crystal; symmetry; system; method; remark; surface energy γ [J/m²]
Ga2In3P2Sb3; R3m; (11-20) slab, 6.5 Å thin film; r²SCAN+D4; -; 0.57
Ti5O2; C2/c; (001) surface, 10.7 Å film; r²SCAN+rVV10; doubtful: it includes the strain energy of another functional's geometry; 2.46
MnCr2; P-3m1; (10-10) slab, 10.2 Å thin film; HSE06; doubtful: it includes the strain energy of another functional's geometry; 3.51
Cu5Co2; R-3m; (11-20) slab, 5.0 Å thin film; MEAM (force field); -; 1.58
BaRuV2O8; P-3m1; (10-10) surface, 9.5 Å film; PBEsol; -; 1.31
Fr3As; P63/mmc; (0001) slab, 5.7 Å thin film; PET-MAD-S 1.6 (machine-learned potential); -; 0.20
SnPt4Sc5; P4/mmm; (110) slab, 9.2 Å thin film; HSE06; doubtful: it includes the strain energy of another functional's geometry; 1.04
PtCuSrGe2; I-4m2; (100) slab, 10.7 Å thin film; PET-OMAD-S (machine-learned potential); -; 0.90